a 5-layer stack of WSe2 in AbA BcB CaC AcA CbC stacking (sites lettered from the bottom, anions in capitals) was studied in HSE06 on r2SCAN+rVV10 geometries (remark: not checked against measurements), where its site-averaged electrostatic potential difference φ_2 − φ_1 (layers indexed bottom to top) equals -37.1 mV, its site-averaged electrostatic potential difference φ_3 − φ_2 (layers indexed bottom to top) equals -45.3 mV, its site-averaged electrostatic potential difference φ_4 − φ_3 (layers indexed bottom to top) equals -1.2 mV and its site-averaged electrostatic potential difference φ_5 − φ_4 (layers indexed bottom to top) equals -51.4 mV.

Within r2SCAN+rVV10, 4-layer MoS2 with AbA CaC AbA BaB stacking (sites lettered from the bottom, anions in capitals) (remark: not checked against measurements) is found to have a site-averaged electrostatic potential difference φ_2 − φ_1 (layers indexed bottom to top) of 61.8 mV, a sheet density of electrons donated by layer 1 to layer 2 above of -1.82 ×10¹² cm⁻², a site-averaged electrostatic potential difference φ_3 − φ_2 (layers indexed bottom to top) of -55.7 mV, a sheet density of electrons donated by layer 2 to layer 3 above of 1.79 ×10¹² cm⁻², a site-averaged electrostatic potential difference φ_4 − φ_3 (layers indexed bottom to top) of -8.5 mV and a sheet density of electrons donated by layer 3 to layer 4 above of 0.05 ×10¹² cm⁻².

4L WS2 (AbA BaB AbA BaB) (sites lettered from the bottom, anions in capitals) was studied in DFT-LDA (remark: not checked against measurements), where its site-averaged electrostatic potential difference φ_2 − φ_1 (layers indexed bottom to top) equals 11.8 mV, its site-averaged electrostatic potential difference φ_3 − φ_2 (layers indexed bottom to top) equals 0.0 mV and its site-averaged electrostatic potential difference φ_4 − φ_3 (layers indexed bottom to top) equals -11.8 mV.

a 5-layer stack of BN in Ab Bc Ab Ba Cb stacking (sites lettered from the bottom, anions in capitals) was studied in optB86b-vdW (remark: not checked against measurements), where its site-averaged electrostatic potential difference φ_2 − φ_1 (layers indexed bottom to top) equals 156.9 mV, its site-averaged electrostatic potential difference φ_3 − φ_2 (layers indexed bottom to top) equals -135.3 mV, its site-averaged electrostatic potential difference φ_4 − φ_3 (layers indexed bottom to top) equals -8.2 mV and its site-averaged electrostatic potential difference φ_5 − φ_4 (layers indexed bottom to top) equals -161.1 mV.